Calculated properties

GGA-PBE predicts that Hf3Ge3N4O6 (Amm2) has a mean electron effective mass of 0.31 m_e.